Simulation summary

Within r2SCAN+rVV10, Pb2ScNbO6 in P4/mmm is found to have a volume per atom of 13 Å3/atom.
BaFeRhP2 in I-4m2 (+1% strain applied along the [001] axis) was studied in HSE, where its volume per atom equals 19 Å3/atom.
ScHgZnAl in F-43m was studied in TM, where its volume per atom equals 18 Å3/atom.
ordered Ti0.5Zr0.5SnSb in P4mm was studied in DFT-LDA, where its volume per atom equals 22 Å3/atom.
SiGe2 in Cm was studied in GGA-PBEsol, where its volume per atom equals 22 Å3/atom.
Within optPBE-vdW, ordered AuGa0.5Al0.5Se2 in I-42m is found to have a volume per atom of 26 Å3/atom.
Within r2SCAN+D3(BJ), tetrafluorosilane in I-43m (at a pressure of 6 GPa) is found to have a volume per atom of 12 Å3/atom.
Within HSE06+D3(BJ), NbV3O10 in Pm is found to have a volume per atom of 13 Å3/atom.
Within GGA-PBEsol, ordered In0.25Al0.75P0.5As0.5 in Amm2 (+1.2% strain applied along the [100] axis) is found to have a volume per atom of 23 Å3/atom.
Within r²SCAN, CaZr2Co2 in I4/mmm is found to have a volume per atom of 20 Å3/atom.
Within TM, CsRbPtH2 in R3m is found to have a volume per atom of 29 Å3/atom.
ScTaP2 in R-3m was studied in TM, where its volume per atom equals 17 Å3/atom.